Calculated properties

## SmGdCrNiSi4 (Pmmn), (112) surface
r2SCAN meta-GGA results
electron work function: 3.80 eV

## rock-salt titanium carbide (100) surface
r2SCAN meta-GGA results
electron work function: 4.61 eV
lab value: work function 3.8 eV ((100) face)